P diffusion into the Co/Si-terminated CoSi2(110) surface, 1.2 P nm⁻², initial state: lowest-energy site ≤ 2.15 Å deep, final state: lowest-energy site 2.15–4.3 Å deep
functional: r2SCAN+rVV10 on rescaled rev-vdW-DF2 geometries
remark: not checked against measurements; the saddle leads to a state with a displaced host atom; not the effective barrier, as the route passes a lower minimum that would trap the atom
transition-state energy relative to the initial state, excluding zero-point energy: 0.13 eV

carbon in-diffusion at the stepped Ru(10-15) surface, 1.0 C nm⁻², initial state: lowest-energy site ≤ 2.15 Å deep, final state: lowest-energy site 2.15–4.3 Å deep
functional: BEEF-vdW on rescaled rev-vdW-DF2 geometries
remark: not checked against measurements; not the effective barrier, as the route passes a lower minimum that would trap the atom
transition-state energy relative to the initial state, excluding zero-point energy: 2.27 eV

penetration of atomic nitrogen into the scandium-terminated (010) surface of ScSi, axes c < a < b, 1.7 N atoms/nm², from its most stable site up to 2.15 Å deep to that 2.15 to 4.3 Å deep
functional: rev-vdW-DF2
remark: not checked against measurements; not the effective barrier, as the route passes a lower minimum that would trap the atom
transition-state energy relative to the initial state, excluding zero-point energy: 0.52 eV

outward migration of fluorine at Rh(100), 10.4 fluorine adatoms per square nanometer (6 per cell), all left on the surface but the most weakly bound, which reaches its best buried site no deeper than 2.15 Å from its best site 2.15 to 4.3 Å down
functional: r2SCAN+rVV10 on rescaled rev-vdW-DF2 geometries
remark: not checked against measurements; the saddle leads to a state with a displaced host atom; the saddle leads to a state with another adatom moved; not the effective barrier, as the route passes a lower minimum that would trap the atom
transition-state energy relative to the initial state, excluding zero-point energy: 0.55 eV

outward diffusion of S at the Si-terminated C54-TiSi2(111) surface, axes a < b < c, 1.5 S atoms/nm², from its most stable site 2.15 to 4.3 Å deep to that up to 2.15 Å deep
functional: RPBE on rescaled rev-vdW-DF2 geometries
remark: not checked against measurements; the clean surface is partly reconstructed; metastable, as a structure with a displaced host atom lies over 1 eV lower; the saddle leads to a state with a displaced host atom; not the effective barrier, as the route passes a lower minimum that would trap the atom
transition-state energy relative to the initial state, excluding zero-point energy: 0.08 eV

outward diffusion of F at the Si-terminated PtSi(011) surface, axes b < a < c, the most weakly bound atom of an adsorbed layer of 10.1 F atoms/nm² (8 per cell), with the others left on the surface, from its most stable site up to 2.37 Å deep to that on the surface
functional: rev-vdW-DF2
remark: not checked against measurements; the layer reconstructs the surface, and other reconstructions may be lower; metastable, as a structure with a displaced host atom lies lower; a lower minimum on the inner side makes the barrier from there higher; the saddle leads to a state with a displaced host atom; the saddle leads to a state with another adatom moved; not the effective barrier, as the route passes a lower minimum that would trap the atom
transition-state energy relative to the initial state, excluding zero-point energy: 0.13 eV

F migration toward the Si/Ti-terminated (210) face of TiSi from just beneath it, axes b < c < a, the most weakly bound atom of an adsorbed layer of 10.3 F atoms/nm² (10 per cell), with the others left on the surface, from its most stable site up to 2.15 Å deep to that on the surface
functional: BEEF-vdW on rescaled rev-vdW-DF2 geometries
remark: not checked against measurements; metastable, as a structure with a displaced host atom lies over 1 eV lower; not the effective barrier, as the route passes a lower minimum that would trap the atom
transition-state energy relative to the initial state, excluding zero-point energy: 0.06 eV

diffusion of subsurface P toward the Si-terminated TaSi2(10-12) surface, 1.0 × 10¹⁴ P atoms/cm², migration from the most favorable site 2.15–4.3 Å deep to the most favorable one no deeper than 2.15 Å
functional: r2SCAN+rVV10 on rescaled rev-vdW-DF2 geometries
remark: not checked against measurements; metastable, as a structure with a displaced host atom lies over 1 eV lower; a lower route may have been missed; the saddle leads to a state with a displaced host atom; not the effective barrier, as the route passes a lower minimum that would trap the atom
transition-state energy relative to the initial state, excluding zero-point energy: 0.23 eV

in-diffusion of N at Mo/Si-terminated tetragonal MoSi2(110), most weakly bound atom of a 5.6 atoms/nm² N adlayer (3 per cell), the rest remaining adsorbed, from its most stable subsurface site within 2.15 Å of the surface to its most stable site at a depth of 2.15–4.3 Å
functional: rev-vdW-DF2
remark: not checked against measurements; metastable, as a structure with another adatom moved lies lower; not the effective barrier, as the route passes a lower minimum that would trap the atom
transition-state energy relative to the initial state, excluding zero-point energy: 2.28 eV

diffusion of subsurface Cl toward the Si-terminated IrSi(011) surface, b < a < c, 1.3 × 10¹⁴ cm⁻² Cl, initial state the most stable site at 2.15–4.3 Å, final state the most stable site up to 2.15 Å deep
functional: BEEF-vdW on rescaled rev-vdW-DF2 geometries
remark: not checked against measurements; a whole plane shifted sideways, so it may depend on the slab's size; metastable, as a structure with a displaced host atom lies lower; the saddle leads to a state with a displaced host atom; not the effective barrier, as the route passes a lower minimum that would trap the atom
transition-state energy relative to the initial state, excluding zero-point energy: 1.16 eV

N migration toward the Al/Rh-terminated (110) face of RhAl from just beneath it, least strongly bound atom of the N adlayer (5.3 nm⁻², 4 per cell), from its lowest-energy site within 2.15 Å below the surface to its lowest-energy adsorption site, other adatoms remaining on the surface
functional: r2SCAN+rVV10 on rescaled rev-vdW-DF2 geometries
remark: not checked against measurements; the highest saddle may be that of a move along the surface; not the effective barrier, as the route passes a lower minimum that would trap the atom
transition-state energy relative to the initial state, excluding zero-point energy: 0.63 eV

inward diffusion of F at γ-TiAl(110) terminated by Al, indices of the four-atom cell, the most weakly bound atom of an adsorbed layer of 4.4 F atoms/nm² (3 per cell), with the others left on the surface, from its most stable site up to 2.15 Å deep to that 2.15 to 5 Å deep
functional: rev-vdW-DF2
remark: not checked against measurements; not the effective barrier, as the route passes a lower minimum that would trap the atom
transition-state energy relative to the initial state, excluding zero-point energy: 0.54 eV

outward migration of hydrogen at Pt(111), 2.1 × 10¹⁴ H atoms/cm², migration from the most favorable site 2.15–4.3 Å deep to the most favorable one no deeper than 2.15 Å
functional: r2SCAN+rVV10 on rescaled rev-vdW-DF2 geometries
remark: not checked against measurements; not the effective barrier, as the route passes a lower minimum that would trap the atom
transition-state energy relative to the initial state, excluding zero-point energy: 0.03 eV

diffusion of subsurface O toward the Al-terminated RuAl(100) surface, least strongly bound atom of the O adlayer (9.8 nm⁻², 7 per cell), from its lowest-energy site within 2.15 Å below the surface to its lowest-energy adsorption site, other adatoms remaining on the surface
functional: rev-vdW-DF2
remark: not checked against measurements; the layer reconstructs the surface, and other reconstructions may be lower; metastable, as a structure with a displaced host atom lies lower; a whole plane shifted sideways, so it may depend on the slab's size; a lower minimum on the inner side makes the barrier from there higher; the saddle leads to a state with another adatom moved; not the effective barrier, as the route passes a lower minimum that would trap the atom
transition-state energy relative to the initial state, excluding zero-point energy: 0.07 eV

F diffusion into the Al/Co-terminated CoAl(110) surface, most weakly bound atom of a 4.4 atoms/nm² F adlayer (3 per cell), the rest remaining adsorbed, from its most stable subsurface site within 2.15 Å of the surface to its most stable site at a depth of 2.15–4.3 Å
functional: BEEF-vdW on rescaled rev-vdW-DF2 geometries
remark: not checked against measurements; a lower route may have been missed; the saddle leads to a state with a displaced host atom; not the effective barrier, as the route passes a lower minimum that would trap the atom
transition-state energy relative to the initial state, excluding zero-point energy: 0.11 eV

diffusion of subsurface P toward the Si-terminated ZrSi2(021) surface, lattice axes ordered c < a < b, 1.6 P/nm², outward from the preferred site in the top 2.58 Å to the preferred surface site
functional: RPBE on rescaled rev-vdW-DF2 geometries
remark: not checked against measurements; a whole plane shifted sideways, so it may depend on the slab's size; metastable, as a structure with a displaced host atom lies over 1 eV lower; the saddle leads to a state with a displaced host atom; not the effective barrier, as the route passes a lower minimum that would trap the atom
transition-state energy relative to the initial state, excluding zero-point energy: 0.40 eV

diffusion of subsurface O toward the Si-terminated tetragonal WSi2(112) surface, 1.2 × 10¹⁴ O atoms/cm², migration from the most favorable site 2.15–4.3 Å deep to the most favorable one no deeper than 2.15 Å
functional: rev-vdW-DF2
remark: not checked against measurements; not the effective barrier, as the route passes a lower minimum that would trap the atom
transition-state energy relative to the initial state, excluding zero-point energy: 0.32 eV

inward diffusion of H at the N-terminated ε-TaN(10-11) surface, 1.2 H atoms/nm², from its most stable site up to 2.15 Å deep to that 2.15 to 4.3 Å deep
functional: BEEF-vdW on rescaled rev-vdW-DF2 geometries
remark: not checked against measurements; the saddle leads to a state with a displaced host atom; not the effective barrier, as the route passes a lower minimum that would trap the atom
transition-state energy relative to the initial state, excluding zero-point energy: 1.14 eV

penetration of atomic oxygen into the silicon-terminated (110) surface of Mo3Si, 1.5 O nm⁻², initial state: lowest-energy site ≤ 2.15 Å deep, final state: lowest-energy site 2.15–4.3 Å deep
functional: RPBE on rescaled rev-vdW-DF2 geometries
remark: not checked against measurements; not the effective barrier, as the route passes a lower minimum that would trap the atom
transition-state energy relative to the initial state, excluding zero-point energy: 0.67 eV